{"compound": "cobalt gallium oxide CoGa5O9", "space_group": "P-3, #147", "method": "DFT-r2SCAN", "density [g/cm³]": 6.46, "energy above competing phases [meV/atom]": 37, "cohesive energy [eV/atom]": 4.89}
{"compound": "intermetallic PdHg2", "space_group": "Cmmm, #65", "method": "r2SCAN+rVV10", "density [g/cm³]": 14.47, "cohesive energy [eV/atom]": 2.11, "states at Fermi level [per eV per atom]": 0.35}